Calculated properties

HSE06 with spin-orbit coupling where it matters run on defect chalcopyrite In2CdTe4 in I-4, carriers: electrons finished: electron effective mass = 0.14 m0; vs measured: electron mass = 0.15 m_e (approximate, thermoelectric power)